{"formula": "Ni3Ta", "sg": "I4/mmm, no. 139", "case": "constrained to the TaPd3 lattice", "xc": "LDA", "density of states within about 0.2 eV of the Fermi energy [states/eV per atom]": 0.505, "⟨v_F⟩ [10⁵ m/s]": 3.561, "largest local spin magnetic moment μ_spin [μB]": 0.000}
{"formula": "SnInCu2Au2", "sg": "I4mm, no. 107", "case": "[110], [001] shear strain component = +2.25%", "xc": "PBE+D3(BJ)", "density of states within about 0.2 eV of the Fermi energy [states/eV per atom]": 0.306}
{"formula": "SbNbTe4", "case": "two-dimensional (2D) nanosheet, uniaxially strained in-plane by +3%, normal to a shortest lattice vector", "xc": "PET-OMat-S (machine-learned potential)", "strain energy per atom [meV atom⁻¹]": 2.321, "σ_2D (uniaxial, tensile positive) [N/m]": 0.595}
{"formula": "TaSi2C3", "sg": "P3m1", "xc": "PBE", "remark": "doubtful", "density of states within about 0.4 eV of the Fermi energy [states/eV per atom]": 0.201}
{"formula": "Ti3Zr2Ba2O12", "sg": "R-3, no. 148", "xc": "rigid-ion Morse (force field)", "remark": "without LO-TO splitting", "highest Γ-point phonon frequency [1/cm]": 813}
{"formula": "Al5BN3P3", "sg": "Cm, no. 8", "case": "pressure: 3 GPa", "xc": "PBE", "remark": "doubtful", "density of states within about 0.4 eV of the Fermi energy [states/eV per atom]": 0.074}
{"formula": "ordered Zr0.6Ti0.4N", "sg": "C2/m, no. 12", "case": "(100) plane strained biaxially by -4.5%, remaining dimensions unchanged", "xc": "PBE", "density of states within about 0.2 eV of the Fermi energy [states/eV per atom]": 0.355, "strain energy per atom [meV atom⁻¹]": 103.6, "average in-plane normal stress (+ tensile, − compressive) [GPa]": -37.19}
{"formula": "Mo2WN3", "sg": "Cm, no. 8", "xc": "optB88-vdW", "remark": "doubtful: it includes the strain energy of another functional's geometry", "enthalpy of formation [eV atom⁻¹]": -0.53}
{"formula": "CuAsO2", "sg": "Immm, no. 71", "case": "pressure: 4 GPa", "xc": "LDA", "remark": "doubtful: it includes the strain energy of another functional's geometry", "enthalpy relative to the P3m1 phase [meV atom⁻¹]": -103.8}
{"formula": "wurtzite GaAs", "sg": "P63mc", "xc": "GW (G0W0@PBE)", "theoretical energy band gap [eV]": 0.84, "experiment": "GaAs (phase not stated): band gap = 1.42 eV (crystalline material)"}
{"formula": "gold", "sg": "Im-3m, no. 229", "xc": "LDA", "density of states within about 0.2 eV of the Fermi energy [states/eV per atom]": 0.296, "⟨v_F⟩ [10⁵ m/s]": 13.60}
{"formula": "Fe13Ge3", "sg": "Pm-3m, no. 221", "xc": "TPSS", "remark": "doubtful: it includes the strain energy of another functional's geometry", "enthalpy of formation [eV atom⁻¹]": -0.11}
{"formula": "Fe5Co2Pt2Ni", "sg": "P4/mmm", "xc": "SevenNet-l3i5 (machine-learned potential)", "remark": "doubtful: it relaxed to a cell whose proportions differ from the given one's by over 8%", "G_H [GPa]": 50.52, "polycrystalline Young's modulus (Hill) [GPa]": 130.4, "elastic constant C11 [GPa]": 174.4, "elastic constant C12 [GPa]": 14.28, "elastic constant C13 [GPa]": 102.2, "elastic constant C33 [GPa]": 242.6}
{"formula": "awaruite (FeNi3)", "xc": "MACE-MPA-0 (machine-learned potential)", "ΔE relative to R-3m [meV atom⁻¹]": -82.35}
{"formula": "VTiS4", "case": "two-dimensional (2D) nanosheet", "xc": "LDA", "density of states within about 0.2 eV of the Fermi energy [states/eV per atom]": 0.614, "spin polarization near the Fermi level [%]": 16.42, "largest local spin magnetic moment μ_spin [μB]": 0.316}
{"formula": "Mn23B3C3", "sg": "R3m, no. 160", "xc": "PBE", "largest local spin magnetic moment μ_spin [μB]": 2.190}